Calculated properties

Formula; Space group; Method; ΔEf [eV per atom]
GeN2OSi; Cm; MACE-MPA-0 (machine-learned potential); -1.18
PbS2Sn; R-3m; PBE; -0.47